Simulation summary

Within GGA-PBEsol, a (10-10)-oriented film of Al₃IrNb₂ (slab thickness of about 9 Å, indexed in the ordered cell, Al atoms nearest the surface replaced with Ga) is found to have a mean distance to the nearest neighbour of 2.597 Å, a height between the outermost atoms of 7.718 Å and a distance from a replaced site to the nearest atom of the rest of the film of 2.513 Å.
Within GGA-PBEsol, the AlAsIn₄P₄(100) surface [I-4m2, #119] (6.2 Å thick layer) is found to have a mean distance to the nearest neighbour of 2.495 Å, a distance between the film's outermost nuclei of 4.825 Å and a shortest distance between two atoms of 2.358 Å.
the BeCdSe₂(100) surface [Pmn2₁, #31] (9.7 Å thick layer) was studied in HSE06 hybrid DFT, where its mean distance to the nearest neighbour equals 2.304 Å, its distance between the film's outermost nuclei equals 8.549 Å and its shortest distance between two atoms equals 2.157 Å.
The (010) surface of Ag2HgGeSeTe3 [Cm] (4.4 Å film) was studied in r2SCAN meta-GGA, where its mean distance to the nearest neighbour equals 2.508 Å, its distance between the film's outermost nuclei equals 4.543 Å and its shortest distance between two atoms equals 2.476 Å.
Within GGA-PBEsol, the (100) surface of LiCl2 [P-1] (17.5 Å film) is found to have a mean distance to the nearest neighbour of 2.255 Å, a distance between the film's outermost nuclei of 15.45 Å and a shortest distance between two atoms of 2.053 Å.
Within r2SCAN meta-GGA, the Ba₂Ca₇(10-11) surface [P-31m, #162] (10.1 Å thick layer) is found to have a mean distance to the nearest neighbour of 3.902 Å, a distance between the film's outermost nuclei of 9.354 Å and a shortest distance between two atoms of 3.772 Å.
Within r2SCAN+rVV10, an atomically thin sheet of I₆In₂Zr [R-3, #148] (2-layer slab) is found to have a mean distance to the nearest neighbour of 2.978 Å, a height between the outermost atoms of 9.750 Å and a mean spacing of the layers of 6.428 Å.
the AgHfInS₃(110) surface [Cmcm, #63] (7.0 Å thick layer) was studied in r2SCAN meta-GGA, where its mean distance to the nearest neighbour equals 2.477 Å, its distance between the film's outermost nuclei equals 6.206 Å and its shortest distance between two atoms equals 2.358 Å.
Within HSE06 hybrid DFT, the (110) surface of LiTlSe2 [I-42d] (10.5 Å film) is found to have a mean distance to the nearest neighbour of 2.542 Å, a distance between the film's outermost nuclei of 9.070 Å and a shortest distance between two atoms of 2.473 Å.
Within r2SCAN meta-GGA, the Ir₇Rh₃(100) surface [C2/m, #12] (13.5 Å thick layer) is found to have a mean distance to the nearest neighbour of 2.635 Å, a distance between the film's outermost nuclei of 11.97 Å and a shortest distance between two atoms of 2.600 Å.
Within r2SCAN meta-GGA, the As₂GaIn₂Sb(100) surface [I-4m2, #119] (4.3 Å thick layer) is found to have a mean distance to the nearest neighbour of 2.545 Å, a distance between the film's outermost nuclei of 3.945 Å and a shortest distance between two atoms of 2.391 Å.
the Au₆ScZr₂(010) surface [C2/m, #12] (23.0 Å thick layer) was studied in r2SCAN meta-GGA, where its mean distance to the nearest neighbour equals 2.872 Å, its distance between the film's outermost nuclei equals 20.57 Å and its shortest distance between two atoms equals 2.852 Å.
Within r2SCAN meta-GGA, the (100) surface of MoPd2 [Cmcm] (12.3 Å film) is found to have a mean distance to the nearest neighbour of 2.733 Å, a distance between the film's outermost nuclei of 11.01 Å and a shortest distance between two atoms of 2.721 Å.
An atomically thin sheet of CuNb₂Se₆ [C2/m, #12] (1 monolayer) was studied in r2SCAN+D3(BJ), where its mean distance to the nearest neighbour equals 2.485 Å, its height between the outermost atoms equals 3.868 Å, its lattice constant a equals 3.392 Å and its lattice constant b equals 18.61 Å.
The (010) surface of TiCu2 [Cmcm] (9.0 Å film) was studied in GGA-PBEsol, where its mean distance to the nearest neighbour equals 2.519 Å, its distance between the film's outermost nuclei equals 6.998 Å and its shortest distance between two atoms equals 2.483 Å.
An atomically thin sheet of In₂S₅Zn₂ [R3m, #160] (1 monolayer) was studied in rev-vdW-DF2, where its mean distance to the nearest neighbour equals 2.403 Å, its height between the outermost atoms equals 12.73 Å and its lattice constant a equals 3.877 Å.
Within HSE06 hybrid DFT, the InPRb(010) surface [C2/m, #12] (10.4 Å thick layer) is found to have a mean distance to the nearest neighbour of 2.799 Å, a distance between the film's outermost nuclei of 9.341 Å and a shortest distance between two atoms of 2.456 Å.
Within r2SCAN meta-GGA, the (10-11) surface of FeNi6 [R-3] (12.3 Å film) is found to have a mean distance to the nearest neighbour of 2.404 Å, a distance between the film's outermost nuclei of 11.51 Å and a shortest distance between two atoms of 2.326 Å.
the Ge₂PbSr₂(100) surface [Cmmm, #65] (6.0 Å thick layer) was studied in r2SCAN meta-GGA, where its mean distance to the nearest neighbour equals 2.942 Å, its distance between the film's outermost nuclei equals 4.372 Å and its shortest distance between two atoms equals 2.489 Å.
Within r2SCAN meta-GGA, the Ba₃Mg₂(110) surface [P4/mmm, #123] (6.0 Å thick layer) is found to have a mean distance to the nearest neighbour of 3.651 Å, a distance between the film's outermost nuclei of 4.380 Å and a shortest distance between two atoms of 3.503 Å.
An atomically thin sheet of SiTe [P-3m1, #164] (2-layer slab) was studied in r2SCAN+rVV10, where its mean distance to the nearest neighbour equals 2.671 Å, its height between the outermost atoms equals 12.47 Å and its mean spacing of the layers equals 7.994 Å.
Within r2SCAN meta-GGA, the AsB₂InP₂(11-20) surface [P3m1, #156] (7.0 Å thick layer) is found to have a mean distance to the nearest neighbour of 2.045 Å, a distance between the film's outermost nuclei of 6.638 Å and a shortest distance between two atoms of 1.912 Å.
the Rh₅Sc₄Zr(110) surface [P4/mmm, #123] (9.1 Å thick layer) was studied in r2SCAN meta-GGA, where its mean distance to the nearest neighbour equals 2.709 Å, its distance between the film's outermost nuclei equals 7.078 Å and its shortest distance between two atoms equals 2.619 Å.
Within HSE06 hybrid DFT, the (010) surface of Y2BiSbO8 [Cmmm] (10.8 Å film) is found to have a mean distance to the nearest neighbour of 2.049 Å, a distance between the film's outermost nuclei of 9.845 Å and a shortest distance between two atoms of 1.923 Å.